{"formula": "non-crystalline SiO₂ carrying 4.1 OH per nm² of surface", "case": "surface O atom (bonded to Si, and to Ru of the adsorbate; 1.1 Å below the adsorbate-free surface's top heavy atom; one of 2 alike) beside the adsorbed product of the step O-H* + O-Ru(EtCp)* → (O)2Ru* + EtCpH (earlier: Ru(EtCp)(dmpd) binds at O-H and loses dmpd as Hdmpd; dmpd = 2,4-dimethylpentadienyl), coverage 0.69 per nm²", "xc": "r²SCAN ΔSCF on r²SCAN+rVV10 geometries", "remark": "its lab check passed, but had no case like this; one small patch, and a learned potential made the glass; the surface is metastable, as it has a lower form; the product may have lower forms", "O 1s binding energy (referenced to the vacuum level of the adsorbate-free surface, calibrated to one measured line) [eV]": 536.63, "binding energy offset of the oxygen 1s photoemission peak from the substrate's own peak [eV]": -1.57, "initial-state term of ΔEB(O 1s) relative to the substrate line [eV]": -0.79, "core-hole screening contribution to the O 1s BE shift relative to the substrate signal [eV]": -0.78}